HSE06 hybrid DFT run on AlInCu2Te4 in I-4, tetragonal finished: calculated direct gap Eg^dir = 1.55 eV
HSE06 hybrid DFT run on HgCdBe2S4 in I-42m finished: calculated direct gap Eg^dir = 2.65 eV, calculated band gap with SOC = 2.64 eV